First-principles data

potassium copper gallium selenide (K₂CuGa₃Se₆) (C2/c); r²SCAN+D3; lattice parameter a: 10.978 Å; b-axis lattice constant: 11.003 Å; c-axis lattice parameter: 20.623 Å; beta: 97.70 degrees
aluminum hydride (AlH₃) (R-3c); r²SCAN; E_coh: 2.72 eV per atom; vs experiment: cohesive energy 2.67 eV per atom